Calculated properties

formula; space group; theory; minimum optical phonon frequency ω_min at the Γ point (imaginary modes negative) [cm-1]
Cu₂Al₃; P-3m1; r2SCAN meta-GGA; 129.7